HSE03 predicts that Ni3Pt4Si8Ti [#6] has a N(E) within ~0.4 eV of E_F of 0.315 states/eV per atom.